DFT results

formula	space group	system	functional	remark	result
Mg-doped polar orthorhombic Hf0.5Zr0.5O2 (Pca2₁) with Mg on 3.12% of cation sites and charge-compensating vacancies on 1.56% of O sites	-	uniform cation-plane-crossing switching path through Pbcm (oxygen crosses), (111) film, ε_biax = 0%, one quasirandom Zr16Hf15MgO63 cell	LDA	not checked against measurements	ΔE_sw (switching barrier) 147.0 meV per formula unit; energy of the switched state referenced to the as-built state, dopants staying on the same sites 0.4 meV per formula unit; spontaneous polarization P_s (half the switched charge along c) 66.0 μC/cm2
non-crystalline In–Ga–Zn oxide with [In]:[Ga]:[Zn] = 1:1:2	-	In atom (bonded to 5 O at 2.08 to 2.24 Å), quenched, defect-free, sample ID 5	r2SCAN with semicore states	such values missed their lab check, which had only other elements; a learned potential made the glass	¹¹⁵In quadrupolar coupling constant C_Q 93 MHz
A-type La2O3	-	interstitial fluorine	DD-RSH-CAM	a lower state may be missing; the guest may have taken a host atom's site; this method missed its lab check	highest thermodynamically stable charge state 3 e
wurtzite AlN co-doped with Ca (16.7% of cation sites) and Hf (16.7% of cation sites)	-	single-domain, fully relaxed Al32Ca8Hf8N48 supercell, one special quasi-random structure	HSE06	not checked against measurements	piezoelectric stress coefficient e33 1.58 C m⁻²; piezoelectric stress coefficient e31 -0.79 C m⁻²; piezoelectric stress coefficient e15 -0.31 C m⁻²; effective thin-film piezoelectric coefficient e31,f -1.60 C m⁻²
two-atom system of uncharged Sb and Hg in free space	-	head-on impact, CM-frame energies, lowest electronic state obtained	scalar-relativistic PBE0	not checked against measurements	distance of closest approach at 1 eV 2.360 Å; distance of closest approach at 3 eV 2.099 Å; distance of closest approach at 10 eV 1.827 Å; distance of closest approach at 30 eV 1.569 Å; distance of closest approach at 100 eV 1.286 Å; distance of closest approach at 300 eV 1.033 Å
wurtzite Al0.75Sc0.25N with In on 12.5% of the cation sites	-	stress-free, one quasi-random Al30Sc12In6N48 cell	r2SCAN+rVV10	the same calculation in HSE06 missed its lab check	theoretical energy band gap (counting any defect levels) 3.42 eV
atomic O adsorbed on α-quartz SiO2(0001) with 9.7 F per nm²	-	coverage of 0.70 × 10¹⁴ cm⁻²	rev-vdW-DF2//r2SCAN+rVV10	not checked against measurements; a bond of the surface opens	binding energy to the surface (negative if bound) -1.43 eV; E_ads (vs. ½ O2) 1.65 eV
low-density amorphous InGaZnO4 (5.24 g/cm³)	-	O atom (bonded to 2 Ga and 1 Zn; 3.57 Å from the defect) at interstitial H (charge +1; as a hydroxyl; nearest metals Zn at 2.4 Å, Zn at 2.4 Å, In at 2.7 Å, In at 2.7 Å and In at 2.7 Å)	HSE06 on r2SCAN geometries	such values missed their lab check; a learned potential made the glass	¹⁷O quadrupole coupling constant (C_Q) 4.83 MHz
TiN	Fm-3m	under a constant hydrostatic pressure of 4 GPa, in tension along [111], other stresses relaxed, stress and strain counted from the hydrostatic state	r2SCAN	past the first instability in r2SCAN	strain perpendicular to both the pulling direction and [1-10] at 17.5% axial extension -3.1 %; strain perpendicular to both the pulling direction and [1-10] at 20% axial extension -3.4 %; strain perpendicular to both the pulling direction and [1-10] at 22.5% axial extension -3.6 %; strain perpendicular to both the pulling direction and [1-10] at 25% axial extension -3.8 %; strain perpendicular to both the pulling direction and [1-10] at 27.5% axial extension -3.9 %; strain perpendicular to both the pulling direction and [1-10] at 30% axial extension -4.0 %
Si	-	tellurium at a substitutional site, total magnetic moment 1 μB for q = +1 and 0 μB for q = 0	HISS	from an extrapolated curve; such barriers missed their lab check, and real ones can be far lower	classical e⁻ capture barrier (CCD curve crossing, q_initial = +1) 0.34 eV
Ta at the Σ19 symmetric tilt grain boundary of bcc Mo with boundary plane (116) and tilt axis [1-10]	-	A = 0.61 nm² per solute	RPBE	only its sign in r2SCAN was checked against measurements	solute-induced change in the work of separation per solute atom in the Rice-Wang model, solute staying where cleavage leaves it (negative = embrittling) 0.39 eV
free-standing (011) slab of monoclinic (P21/c) HfO2 with 8 cation layers	-	clean surface, 1×2 supercell	one-shot HSE06 on r2SCAN+rVV10 orbitals and geometries	not checked against measurements; the k-mesh can miss a band edge	EA (bulk band edge, mean of both faces) 1.35 eV
non-crystalline In–Ga–Zn oxide with [In]:[Ga]:[Zn] = 2:1:2	-	In atom (neighbours O at 2.04, 2.14, 2.14, 2.27 and 2.29 Å; nearest metal In at 3.28 Å; 2.6 Å from the defect) at an O vacancy (charge +1; the missing O was bonded to 2 In, 1 Ga and 1 Zn; nearest metals Zn at 1.9 Å, In at 2.2 Å, Ga at 2.4 Å, In at 2.6 Å and Zn at 3.1 Å)	LAK on r2SCAN geometries	a learned potential made the glass; it may ionize in a larger cell; this form is never the stable one in HSE06	local s spin magnetization inside the PAW sphere 0.007 electrons; l = 1 projected spin population in the atom's PAW augmentation sphere 0.002 electrons; d component of the site-projected spin magnetisation (PAW sphere) 0.002 electrons
wurtzite Al0.67Sc0.33N with Si on 4.17% of the cation sites and C on 4.17% of the anion sites	-	stress-free, one quasi-random Al30Sc16Si2C2N46 cell	HSE06	the same calculation in r2SCAN+rVV10 missed its lab check	ε_∞,⊥ 4.86; electronic contribution-only relative permittivity ε_∞,33, 3 ∥ c 5.12
reaction AlH(NiPr2)(g) → Al(NiPr2)(g) + H(g)	-	-	B2GP-PLYP-D3(BJ)//ωB97X-D3(BJ)	not checked against measurements	BDE(0 K) 1.72 eV
gaseous Co(CO)2(NO)(OH2)	-	name: aquadicarbonyl(nitrosyl)cobalt	binary-encounter-Bethe (BEB) theory on Hartree-Fock orbitals with an ωB97M-V threshold	not checked against measurements; its ionization threshold is unsure; Hartree-Fock's electronic state may differ from DFT's; spin-contaminated	maximum total ionisation cross section by electron impact 12.5 Å²; position of the maximum in the electron ionisation cross-section 106 eV
neutral loss of SH on electron ionization of gaseous Zr(SH)2 (products: Zr(SH)⁺ + SH + 2 e⁻)	-	-	ωB97M-V//ωB97X-D3(BJ)	not checked against measurements; a ground state's spin is unsure	0 K thermochemical threshold energy 10.40 eV
atomic C on the Al-terminated θ-CuAl2(001) surface	-	C areal density 1.4 nm⁻², minimum-energy site	rev-vdW-DF2	-	Δz of C from the topmost clean-surface atoms (positive outward) 0.71 Å; shortest C–Cu distance 2.04 Å; shortest C–Al distance 2.07 Å; Bader charge on C -2.48 e
Σ9 [1-10] (771)//(-5-57) asymmetrical tilt boundary in FCC Au	-	-	PBEsol	the same calculation in r2SCAN missed its lab check; a lower structure may exist; may depend on the cell's size	grain boundary energy 0.461 J/m^2
Lu-doped wurtzite GaN with Lu on 16.7% of cation sites	-	(0001) growth plane, -3% biaxial strain, one quasi-random Ga40Lu8N48 simulation cell, free of domain walls	LDA	not checked against measurements	elastic modulus C11 338 GPa; elastic modulus C12 171 GPa; elastic modulus C13 133 GPa; elastic modulus C33 364 GPa; elastic modulus C44 67 GPa
α-Ga2O3	-	niobium incorporated on the gallium sublattice	r2SCAN with HSE06 band edges	a further charge may be stable	highest thermodynamically stable charge state 2 e; lowest stable defect charge state 1 e
Si2=N• dangling bond near the Si3N4/polar GaN interfaces	-	2.7 Å into the amorphous Si3N4 from interface 1, the Ga face, (0001), of GaN against Si3N4, total charge 0, reaction: N• + H2 → N-H + H	r2SCAN + transition-state theory with a kT/h prefactor	one path at one site in one model; the released atom ends up bonded, not free; not checked against measurements	common logarithm of the forward rate coefficient in s⁻¹, with zero-point correction, at 125 °C 9.9; common logarithm of the forward rate coefficient in s⁻¹, with zero-point correction, at 400 °C 11.4; log10 of the ZPE-corrected reverse rate constant in s⁻¹ at 125 °C -7.4; log10 of the ZPE-corrected reverse rate constant in s⁻¹ at 400 °C 1.1
5-atom rhodium cluster supported on the bare (10-10) surface of wurtzite ZnO	-	most favorable adsorption geometry found, cluster unreacted with the surface	PBEsol	the same calculation in r2SCAN+rVV10 missed its lab check; the flat form isn't level	average adatom–adatom binding energy per atom of the cluster, isolated-adatom reference (positive = attractive) 1.76 eV; E_(N−1) + E_1 − E_N (adsorbed clusters and isolated adatom) 2.59 eV; formation energy per atom relative to the bulk metal 2.16 eV; E_b/n relative to isolated gas-phase atoms (positive = bound) 4.52 eV
zinc-blende GeSi	F-43m	Sb on Ge's site, ordered model, charge +1	HSE06	-	isotropic on-site force constant of Sb 12.9 eV/Å²
reaction Ru(acac)2(CO)* → Ru(acac)2* + CO* on Ru(0001)	-	acac: acetylacetonate	RPBE//rev-vdW-DF2	this method puts whole depositions too far uphill	energy of reaction with all species adsorbed separately -0.05 eV
Cd-doped wurtzite ZnO with Cd on 41.7% of cation sites	-	zero stress, one Zn28Cd20O48 special quasirandom structure (SQS)	r2SCAN	not checked against measurements; the gap is narrow, which makes responses unsure	thickness-extensional coupling factor squared, k_t² 10.9 %
HfF2(NH3)⁻(g, loosely bound complex) → HfF2⁻(g) + NH3(g)	-	-	ωB97M-V//ωB97X-D3(BJ)	not checked against measurements	dissociation energy at 0 K 0.23 eV
aqueous half-reaction [Ce(C2O4)(H2O)6]²⁺ + e⁻ ⇌ [Ce(C2O4)(H2O)6]⁺	-	ligand, in any protonation state: oxalate	PBE0-D3(BJ)/SMD//B3LYP-D4 with no outer waters and a literature proton hydration energy	the same calculation in ωB97M-V/SMD missed its lab check; the method's mean absolute error on like measurements is 0.38 V	E° vs SHE 1.97 V
amorphous Si3N4 with 4.3 NH2 and 4.3 NH per nm²	-	MoCl5 adsorbed on a full inhibitor layer of hexafluoroacetylacetone (enol) (bound by Hhfac + NH2* → C5HO2F6* + NH3; 1.7 per nm²), 1.16 nm² cell, gas at 10 Pa	transition-state theory on HSE06-D3(BJ)//r2SCAN+rVV10	not checked against measurements; its electronic state is in doubt; one patch of a glass that a learned potential made; the slab has a lower form; with estimated vibrations	log10 of the equilibrium fractional coverage by the intact molecule at 400 °C, ignoring reactions -9.7
gaseous MoO2(Me-amd)⁺	-	singlet, cation of: (N,N'-dimethylacetamidinato)dioxomolybdenum	ωB97X-D3(BJ)	-	zero-point energy 3.803 eV
adsorbed HN(CH3)2 on the Mo–Si-terminated t-MoSi2(110) surface (t = tetragonal)	-	-	optB88-vdW//rev-vdW-DF2	the same calculation in rev-vdW-DF2 missed its lab check on binding energies	G_ads (harmonic), 10 Pa, 200 °C -0.08 eV; G_ads (harmonic), 10 Pa, 300 °C 0.18 eV; G_ads (harmonic), 10 Pa, 400 °C 0.43 eV
W(110) with adsorbed AlH2F	-	-	rev-vdW-DF2	this method missed its lab check on binding energies; some starts fell apart, so it may be short-lived	G_ads (harmonic), 10 Pa, 200 °C -2.05 eV; G_ads (harmonic), 10 Pa, 300 °C -1.80 eV; G_ads (harmonic), 10 Pa, 400 °C -1.56 eV